{"compound": "O_i in amorphous InGaZnO4 with a low mass density of 5.24 g/cm³", "system": "peroxide site, distances for charge 0: r(In–O_a) = 2.14, 2.15 Å, r(Zn–O_b) = 2.04 Å, r(In–O_b) = 2.28 Å", "method": "r2SCAN", "remark": "a learned potential made the glass; not checked against measurements, and a related check on crystals missed; the RPA puts such levels lower in energy; one site in one model; includes a lasting rearrangement of the glass", "transition level (0/-2) below Ec [eV]": 1.01}